Computed values

## FeSi (iron monosilicide), film, in (110) orientation,, ≈14 Å thick, Fe → Os substitution at the outermost Fe sites
DFT-PBEsol results
density of electronic states g(E) within roughly 0.2 eV on either side of the Fermi level: 0.389 states/eV per atom

## ZrAuGe2 (P4/nmm)
SOGGA results
density of electronic states g(E) within roughly 0.2 eV on either side of the Fermi level: 0.417 states/eV per atom

## monoclinic Sc$_{6}$As$_{2}$S (C2/m), (110) facet, 7.0 Å thick film
optPBE-vdW results
density of electronic states g(E) within roughly 0.2 eV on either side of the Fermi level: 1.536 states/eV per atom

## rhombohedral LaPdAuIn (R3m), (11-20) facet, 9.4 Å thick film
DFT-PBEsol results
density of electronic states g(E) within roughly 0.2 eV on either side of the Fermi level: 0.613 states/eV per atom

## cubic IrRhZnAl (F-43m)
vdW-DF3-opt2 results
density of electronic states g(E) within roughly 0.2 eV on either side of the Fermi level: 0.257 states/eV per atom
mean carrier speed at the Fermi energy: 8.835 10⁵ m/s

## trigonal Ta$_{5}$Mo (P-3m1)
hybrid DFT (HSE06) results
density of electronic states g(E) within roughly 0.2 eV on either side of the Fermi level: 0.899 states/eV per atom

## Mg$_{4}$Pt$_{2}$Ga$_{3}$, film, in (100) orientation,, with a thickness of about 14 Å, orientation given in the ordered crystal's own axes
rVV10 results
density of electronic states g(E) within roughly 0.2 eV on either side of the Fermi level: 0.318 states/eV per atom

## La2AgAs (Cmcm), (110) surface, 8.0 Å film
DFT (r2SCAN) results
density of electronic states g(E) within roughly 0.2 eV on either side of the Fermi level: 0.897 states/eV per atom

## hexagonal Hf$_{3}$N (P6$_{3}$22)
optPBE-vdW results
density of electronic states g(E) within roughly 0.2 eV on either side of the Fermi level: 0.421 states/eV per atom

## rhombohedral TaVCrC$_{2}$ (R3m)
hybrid DFT (HSE06) results
density of electronic states g(E) within roughly 0.2 eV on either side of the Fermi level: 0.548 states/eV per atom

## hexagonal Ru$_{4}$Pt (P6$_{3}$/mmc), (10-10) facet, 7.0 Å thick film
r²SCAN+rVV10+SOC results
density of electronic states g(E) within roughly 0.2 eV on either side of the Fermi level: 1.186 states/eV per atom

## rhombohedral Pt$_{3}$Cu$_{2}$ (R-3m)
DFT (LDA) results
density of electronic states g(E) within roughly 0.2 eV on either side of the Fermi level: 0.835 states/eV per atom

## tetragonal W$_{4}$Mo (I4/m)
MS-B86bl results
density of electronic states g(E) within roughly 0.2 eV on either side of the Fermi level: 0.472 states/eV per atom

## rock-salt YSb (Fm-3m), (001) surface, 15.3 Å film
r²SCAN+rVV10 results
density of electronic states g(E) within roughly 0.2 eV on either side of the Fermi level: 0.082 states/eV per atom

## tetragonal GdPdSb$_{2}$ (P4/nmm), (101) facet, 8.0 Å thick film
hybrid DFT (HSE06) results
density of electronic states g(E) within roughly 0.2 eV on either side of the Fermi level: 0.360 states/eV per atom
spin polarization near E$_{F}$: 10.24 %
largest atomic spin magnetic moment: 7.139 μB

## orthorhombic TaV$_{4}$Ga$_{3}$ (Immm), (010) facet, 10.3 Å thick film
HISS results
density of electronic states g(E) within roughly 0.2 eV on either side of the Fermi level: 0.506 states/eV per atom

## orthorhombic Zr$_{2}$Ru$_{3}$PdSi$_{3}$ (Amm2), (110) facet, 3.5 Å thick film
DFT-PBEsol results
remark: doubtful
density of electronic states g(E) within roughly 0.2 eV on either side of the Fermi level: 0.724 states/eV per atom

## hexagonal Sc$_{2}$InN (P6$_{3}$/mmc), (10-10) facet, 14.0 Å thick film
DFT (LDA) results
density of electronic states g(E) within roughly 0.2 eV on either side of the Fermi level: 0.706 states/eV per atom

## orthorhombic SrMgPd (Pnma), (100) facet, 7.5 Å thick film
DFT-PBEsol results
density of electronic states g(E) within roughly 0.2 eV on either side of the Fermi level: 0.413 states/eV per atom

## monoclinic TaWS$_{3}$Te (Cm)
optB88-vdW results
density of electronic states g(E) within roughly 0.2 eV on either side of the Fermi level: 0.543 states/eV per atom

## monoclinic TaNi$_{5}$ (C2/m), (100) facet, 15.2 Å thick film
r²SCAN+rVV10 results
density of electronic states g(E) within roughly 0.2 eV on either side of the Fermi level: 0.869 states/eV per atom

## rhombohedral Sc$_{4}$Ru$_{2}$PdGa (R-3m)
hybrid DFT (HSE06) results
density of electronic states g(E) within roughly 0.2 eV on either side of the Fermi level: 0.300 states/eV per atom

## Ag8Ga (I4/mmm)
DFT (r2SCAN) results
density of electronic states g(E) within roughly 0.2 eV on either side of the Fermi level: 0.259 states/eV per atom

## orthorhombic tungsten monoboride, (100) facet, 6.3 Å thick film
hybrid DFT (HSE06) results
density of electronic states g(E) within roughly 0.2 eV on either side of the Fermi level: 0.308 states/eV per atom